formula  system  theory  result
gaseous PhEt⁺  doublet, cation of: ethylbenzene  ωB97X-D3(BJ)  Hirshfeld charge of the CH$_{3}$ group 0.09 e; Hirshfeld charge of the CH$_{2}$ group 0.14 e; Hirshfeld partial charge on the carbon bearing no hydrogen 0.12 e; lowest net charge of one CH group from Hirshfeld population analysis 0.10 e; most positive stockholder (Hirshfeld) charge on a single CH moiety 0.20 e; unpaired spin population on the CH$_{3}$ group from Hirshfeld analysis 0.01
gaseous MePO3H2⁺  doublet, cation of: methylphosphonic acid  ωB97X-D3(BJ)  Hirshfeld charge of the CH$_{3}$ group 0.21 e; charge on the P atom from Hirshfeld population analysis (HPA) 0.62 e; Hirshfeld group charge of each OH 0.1 e; Hirshfeld partial charge on the oxygen bearing no hydrogen -0.04 e; unpaired spin population on the CH$_{3}$ group from Hirshfeld analysis 0.00; integrated spin density on the P atom (Hirshfeld partitioning) 0.04
gaseous NHMe  name: methylaminyl radical  ωB97X-D3(BJ)  Hirshfeld charge of the CH$_{3}$ group 0.08 e; Hirshfeld charge of the NH group -0.08 e; unpaired spin population on the CH$_{3}$ group from Hirshfeld analysis 0.14; unpaired spin population on the NH group from Hirshfeld analysis 0.85
gaseous PhEt  name: ethylbenzene  ωB97X-D3(BJ)  Hirshfeld charge of the CH$_{3}$ group 0.01 e; Hirshfeld charge of the CH$_{2}$ group 0.02 e; Hirshfeld partial charge on the carbon bearing no hydrogen -0.01 e; Hirshfeld group charge of each CH -0.01 e
gaseous MeCHO  name: acetaldehyde  ωB97X-D3(BJ)  Hirshfeld charge of the CH$_{3}$ group 0.07 e; Hirshfeld charge of the CH group 0.17 e; charge on the O atom from Hirshfeld population analysis (HPA) -0.25 e